{"compound": "Mo4Cr3", "space_group": "I4/mmm", "method": "DFT (r2SCAN)", "remark": "metallic, and in good metals electrons carry most of the heat", "B/G": 1.58, "speed of longitudinal sound waves [km s⁻¹]": 6.12, "transverse elastic wave velocity v_t [km s⁻¹]": 3.59, "Debye sound velocity v_D [km s⁻¹]": 3.98, "Debye temp. [K]": 487, "minimum lattice thermal conductivity [W/m·K]": 1.2}
{"compound": "CaHoCuSe2S", "space_group": "Cmcm", "method": "hybrid DFT (HSE06)", "remark": "4f levels left out", "computed band gap [eV]": 1.8}